Calculated properties

Li2B2S5 in Cmcm | an independent-particle absorption spectrum (r2SCAN+rVV10, shifted to HSE06's gap) | optical anisotropy Δn (589 nm) 0.467 | refractive index at 589 nm 2.17 | calculated absorption onset relative to the band gap 0.18 eV
YC in C2/m | r2SCAN+rVV10 | E_f -0.39 eV/atom
Ho2MgGe2 in P4/mbm | r2SCAN meta-GGA (remark: 4f levels left out) | calculated bandgap 0.00 eV
Pb2TeI2 in P-3m1, carriers: electrons | full matrix elements in PBEsol, on HSE06's bands | mobility of electrons from a full-matrix-element calculation 220 cm² V⁻¹ s⁻¹
AcOsSi3 in I4mm | phonons alone in r2SCAN, at 300 K | electronic mean free path ℓ at T = 300 K calculated with r²SCAN 5.9 nm
ScZrSi3 in Pmmn | r2SCAN meta-GGA | hyperbolic bandwidth 0.00 eV | chroma 1 | CIE 1976 lightness (L*) 75 | redness (a*) 0.00 | CIELAB b* 1 | minimum plasma frequency over polarization directions 2.47 eV
InGa3TeSe3 in R3m | r2SCAN+rVV10 with independent particles and HSE06's gap, at long wavelengths | long-wavelength birefringence in the independent-particle approximation 0.034 | n(0) (IPA) 2.78
SrPt3Si in P4mm | r2SCAN meta-GGA | density ρ 12.42 g cm⁻³ | decomposition energy (negative if stable) -49 meV atom⁻¹ | total DOS at the Fermi energy 0.18 per eV per atom
Tl2SrF4 in I4/mmm | a learned potential, harmonic, on a structure that the potential relaxed and DFT didn't | wavenumber of the lowest-lying q = 0 optical phonon computed with an ML potential (negative for an unstable mode) 46 1/cm | ML-potential frequency of the top Gamma-point phonon excluding the LO shift 351 1/cm | MLIP-predicted frequency of the softest cell-doubling mode (negative for an unstable mode) 22 1/cm | wavenumber of the largest imaginary mode from a machine-learned force field (written as negative, 0 if absent) 0 1/cm | phonon ω_max (MLIP) 362 1/cm | MLIP-predicted mean phonon wavenumber 168 1/cm
CaTh2Cu2P4 in R-3m | r2SCAN meta-GGA | magnetization M 0.00 μB per atom
Ba3Nb6Si4O26 in P-62m | r2SCAN meta-GGA | calculated Kane energy parameter of the lowest vertical band-to-band transition 0.00 eV
rock-salt LaSe in Fm-3m | r2SCAN meta-GGA | electron-phonon resistivity at 300 K 22.1 micro-ohm cm; vs expt.: resistivity = 50 μΩ cm (NaCl type)